At the r²SCAN+U level, WSrF₆ (P1̄) shows a Sr-site Vzz of 4.16 ×10²¹ V/m², an asymmetry parameter of the electric field gradient at Sr of 0.38, a magnitude of the Sr quadrupole coupling constant of 30.7 MHz, a Sr NQR frequency ν_NQR (highest line) of 5.05 MHz, a W-site Vzz of -18.0 ×10²¹ V/m² and an asymmetry parameter of the electric field gradient at W of 0.51.